We ran DFT-r2SCAN on SrCaAgSi3 (space group Fmmm) and found that its heat of formation is -0.5 eV per atom. We ran DFT-r2SCAN on RuTaSi (space group P6̄2m) and found that its heat of formation is -0.7 eV per atom. When Y2Ti4Ga3C3 (space group C2/c) is calculated with DFT-r2SCAN, the heat of formation is -0.8 eV per atom. When Rh₂Ca₅Sb (space group I4/mcm) is calculated with DFT-r2SCAN, the heat of formation is -0.6 eV per atom. We ran r2SCAN+rVV10 on CuGdPbSe₃ (space group Cmcm) and found that its heat of formation is -1.2 eV per atom. When Nd₃Si₂O₈Cl (space group C2/c) is calculated with DFT-r2SCAN, the heat of formation is -3.4 eV per atom. We ran r2SCAN+rVV10 on Sn₃Bi₂S₈ (space group C2/m) and found that its heat of formation is -0.4 eV per atom. We ran DFT-r2SCAN on SrMgNiZn2 (space group Imm2) and found that its heat of formation is -0.1 eV per atom. We ran r2SCAN+rVV10 on Tl₄FrBr₅ (space group Immm) and found that its heat of formation is -1.1 eV per atom. We ran DFT-r2SCAN on Al₃In₂RhSc₃ (space group P6̄2m) and found that its heat of formation is -0.7 eV per atom. We ran DFT-r2SCAN on Ba4Ag2Ga (space group R-3m) and found that its heat of formation is -0.3 eV per atom. We ran DFT-r2SCAN on BiZnF6 (space group R-3) and found that its heat of formation is -2.3 eV per atom.